Computed values

Task: estimate the RPBE-D3//r2SCAN+rVV10 result for AlMe2Cl adsorbed on Si(111), with one CH3 on each top Si atom (coverage 0.87 per nm², intact) (remark: not checked against measurements).
Answer: adsorption energy (against half a free [AlMe2Cl]2 molecule) 0.16 eV

Q: What does rev-vdW-DF2 give for atomic F on the Si-terminated NiSi2(111) surface (2.0 F atoms/nm², most stable site) (remark: this method missed its lab check on pure metals)?
A: The adsorption energy (F taken from gaseous HF minus ½ H2, negative if exothermic) is -1.53 eV.

Q: What does rev-vdW-DF2 give for AlMe3 adsorbed on bare CoSi2(111), ending in a Si-Co-Si trilayer (0.91 intact molecules per nm²) (remark: not checked against measurements; at best metastable, as a reacted form is lower in r2SCAN+rVV10)?
A: The adsorption energy (against half a free Al2Me6 molecule) is -0.20 eV.

Task: estimate the ωB97M-V//r2SCAN+rVV10 result for AlCl₃/m-WO₃(001) (clean surface) (0.92 intact molecules per nm²) (remark: not checked against measurements).
Answer: adsorption energy (against half a free Al2Cl6 molecule) -1.35 eV

Q: What does rev-vdW-DF2//r2SCAN+rVV10 give for AlCl₃ on the fluorinated (001) surface of monoclinic ZrO₂ carrying 7.5 bridging F atoms per nm² (0.93 intact molecules per nm²) (remark: not checked against measurements)?
A: The adsorption energy (against half a free Al2Cl6 molecule) is -1.31 eV.

Task: estimate the RPBE-D3(0) on r2SCAN+rVV10 geometries result for one CH4 molecule on free-standing monolayer h-BN with a four-atom hole (one N and its three neighbours) whose 6 rim atoms are replaced by O (remark: r2SCAN+rVV10 missed its lab check on the few such cases measured).
Answer: adsorption energy (in its physisorption well, negative if bound) -0.141 eV

Q: What does rev-vdW-DF2//r2SCAN+rVV10 give for AlMe3 adsorbed on AlN(0001), with NH2 on three in four of the top Al atoms and NH3 on the rest (1.00 intact molecules per nm²) (remark: not checked against measurements; the slab has an unscreened polarization field)?
A: The adsorption energy (against half a free Al2Me6 molecule) is -0.50 eV.

Q: What does HSE06-D3(BJ) on r2SCAN+rVV10 geometries give for a defect-free freestanding 1H-WS₂ monolayer with one He atom on it (remark: r2SCAN+rVV10 missed its lab check on the few such cases measured)?
A: The adsorption energy (in its physisorption well, negative if bound) is -0.015 eV and the energy relative to the free gas (in its well within the opening) is 5.87 eV.

Q: What does RPBE on rescaled rev-vdW-DF2 geometries give for atomic F on the Mo(110) surface (1.8 F atoms/nm², most stable site) (remark: the same calculation in rev-vdW-DF2 missed its lab check on pure metals)?
A: The adsorption energy (F taken from gaseous HF minus ½ H2, negative if exothermic) is -1.01 eV.

Task: estimate the RPBE-D3//r2SCAN+rVV10 result for AlMe2Cl adsorbed on hydroxylated α-Al2O3(1-102), with 4.1 terminal OH and 4.1 bridging OH per nm² (0.82 intact molecules per nm²) (remark: not checked against measurements).
Answer: adsorption energy (against half a free [AlMe2Cl]2 molecule) -1.46 eV

Q: What does r2SCAN+rVV10 on rescaled rev-vdW-DF2 geometries give for atomic O on the Nb(110) surface (1.6 O atoms/nm², most stable site) (remark: the same calculation in rev-vdW-DF2 missed its lab check on pure metals)?
A: The adsorption energy (O taken from gaseous H2O minus H2, negative if exothermic) is -2.70 eV.

Task: estimate the HSE06-D3(BJ) on r2SCAN+rVV10 geometries result for a single CH₄ molecule on freestanding graphene with a pore formed by removing two fused rings (ten carbons) and capping each of the 8 edge atoms with one H (remark: r2SCAN+rVV10 missed its lab check on the few such cases measured).
Answer: adsorption energy (in its physisorption well, negative if bound) -0.151 eV

Task: estimate the r2SCAN+rVV10 result for the reaction GaH(g) → GaH* (adsorption of a growth species) on clean (2×2)-reconstructed GaN(0001) with gallium adatoms (1.05 nm² supercell) (remark: not checked against measurements).
Answer: adsorption energy (negative if bound) -2.95 eV

Q: What does RPBE-D3//r2SCAN+rVV10 give for AlMe2Cl adsorbed on Si0.5Ge0.5(100)-(2×1), with one Cl on each dimer atom (coverage 0.82 per nm², intact) (remark: not checked against measurements; one random arrangement of the alloy; at best metastable, as a reacted form is lower in r2SCAN+rVV10)?
A: The adsorption energy (against half a free [AlMe2Cl]2 molecule) is 0.28 eV.

Task: estimate the RPBE on rescaled rev-vdW-DF2 geometries result for the surface-bound C atom on the Si-terminated PtSi(011) slab (axes b < a < c, 1.3 C atoms/nm², most stable site) (remark: the same calculation in rev-vdW-DF2 missed its lab check on pure metals).
Answer: adsorption energy (C taken from gaseous CH4 minus 2 H2, negative if exothermic) 3.58 eV

Task: estimate the RPBE on rescaled rev-vdW-DF2 geometries result for Cl/Cu(110) (Cl at its most stable site, 1.8 atoms/nm²) (remark: the same calculation in rev-vdW-DF2 missed its lab check on pure metals).
Answer: adsorption energy (Cl taken from gaseous HCl minus ½ H2, negative if exothermic) -0.99 eV

Q: What does ωB97M-V//r2SCAN+rVV10 give for AlMe3 adsorbed on a free monolayer of WS2 (0.72 intact molecules per nm²) (remark: not checked against measurements)?
A: The adsorption energy (against half a free Al2Me6 molecule) is -0.13 eV.

Q: What does RPBE-D3//r2SCAN+rVV10 give for AlMe2Cl adsorbed on hydroxylated bixbyite In2O3(111), with 3.4 bridging OH per nm² (0.56 intact molecules per nm²) (remark: not checked against measurements; at best metastable, as a reacted form is lower in r2SCAN+rVV10)?
A: The adsorption energy (against half a free [AlMe2Cl]2 molecule) is -1.55 eV.

Task: estimate the RPBE-D3//r2SCAN+rVV10 result for dimethylaluminum chloride (DMAC) adsorbed on Cl-terminated Ge(111) with one Cl per outermost Ge atom (0.80 intact molecules per nm²) (remark: not checked against measurements).
Answer: adsorption energy (against half a free [AlMe2Cl]2 molecule) 0.24 eV

Q: What does RPBE-D3//r2SCAN+rVV10 give for AlCl₃/monolayer MoS₂, freestanding (0.72 intact molecules per nm²) (remark: not checked against measurements)?
A: The adsorption energy (against half a free Al2Cl6 molecule) is -0.24 eV.

Task: estimate the rev-vdW-DF2//r2SCAN+rVV10 result for AlMe2Cl adsorbed on β-Si3N4(0001) with 6.0 OH and 6.0 NH per nm² (0.67 intact molecules per nm²) (remark: not checked against measurements; the surface is metastable, as it has a lower form; a bond of the surface opens).
Answer: adsorption energy (against half a free [AlMe2Cl]2 molecule) -0.78 eV

Q: What does r2SCAN+rVV10 on rescaled rev-vdW-DF2 geometries give for the surface-bound H atom on the Al-terminated RuAl(100) slab (H at its most stable site, 1.4 atoms/nm²) (remark: the same calculation in rev-vdW-DF2 missed its lab check on pure metals)?
A: The adsorption energy (H taken from gaseous ½ H2, negative if exothermic) is -0.21 eV.

Q: What does HSE06-D3//r2SCAN+rVV10 give for AlCl₃/m-HfO₂(001) (clean surface) (0.95 intact molecules per nm²) (remark: not checked against measurements; the surface is metastable, as it has a lower form; at best metastable, as a reacted form is lower in r2SCAN+rVV10)?
A: The adsorption energy (against half a free Al2Cl6 molecule) is -3.13 eV.

Task: estimate the ωB97M-V//r2SCAN+rVV10 result for AlMe3 adsorbed on dried amorphous SiO2, with strained, exposed Si and 1.4 free OH per nm² (0.69 intact molecules per nm²) (remark: the same calculation in r2SCAN+rVV10 missed its lab check; partly dissociated, with a bond stretched by over 18%; one small patch, and a learned potential made the glass; the surface is metastable, as it has a lower form; at best metastable, as a reacted form is lower in r2SCAN+rVV10).
Answer: adsorption energy (against half a free Al2Me6 molecule) -1.00 eV

Task: estimate the r2SCAN+rVV10 result for AlCl3 adsorbed on bare RuO2(110) (coverage 0.85 per nm², intact) (remark: this method missed its lab check; the slab's magnetism is unchecked; the slab's magnetism is probably much exaggerated).
Answer: adsorption energy (against half a free Al2Cl6 molecule) -2.48 eV

Task: estimate the ωB97M-V//r2SCAN+rVV10 result for the reaction As4(g) → As4* (adsorption of a growth species) on clean (2×4)-reconstructed (001) surface of InP with mixed dimers (2.77 nm² supercell) (remark: not checked against measurements).
Answer: adsorption energy (negative if bound) -0.85 eV

Task: estimate the r2SCAN+rVV10 result for Al(111) with adsorbed AlCl₃ and no other surface species or termination layer (0.91 intact molecules per nm²) (remark: this method missed its lab check).
Answer: adsorption energy (against half a free Al2Cl6 molecule) -0.50 eV

Q: What does RPBE-D3//r2SCAN+rVV10 give for adsorption of AlCl₃ on fluorinated wurtzite ZnO(0001) carrying 5.6 bridging F per square nanometre (0.92 intact molecules per nm²) (remark: not checked against measurements; partly dissociated, with a bond stretched by over 18%; the slab has an unscreened polarization field; at best metastable, as a reacted form is lower in r2SCAN+rVV10; a bond of the surface opens)?
A: The adsorption energy (against half a free Al2Cl6 molecule) is -2.64 eV.

Task: estimate the r2SCAN+rVV10 result for Ni(100) with adsorbed AlCl₃ and no other surface species or termination layer (1.04 intact molecules per nm²) (remark: this method missed its lab check; at best metastable, as a reacted form is lower in r2SCAN+rVV10).
Answer: adsorption energy (against half a free Al2Cl6 molecule) -1.96 eV

Q: What does BEEF-vdW on rescaled rev-vdW-DF2 geometries give for the surface-bound F atom on the Si-terminated Mo₃Si(110) slab (F at its most stable site, 1.5 atoms/nm²) (remark: the same calculation in rev-vdW-DF2 missed its lab check on pure metals)?
A: The adsorption energy (F taken from gaseous HF minus ½ H2, negative if exothermic) is -1.16 eV.

Task: estimate the RPBE-D3(0) on r2SCAN+rVV10 geometries result for one Ne atom on free-standing monolayer h-BN with a ten-atom hole (two fused rings) whose 8 rim atoms each carry one H (the relaxed defect's two sides differ, and one is called the upper) (remark: r2SCAN+rVV10 missed its lab check on the few such cases measured).
Answer: adsorption energy (in its physisorption well on the upper side, negative if bound) -0.056 eV

Q: What does rev-vdW-DF2 give for Pd(111) with adsorbed AlCl₃ and no other surface species or termination layer (0.95 intact molecules per nm²) (remark: the same calculation in r2SCAN+rVV10 missed its lab check)?
A: The adsorption energy (against half a free Al2Cl6 molecule) is -1.33 eV.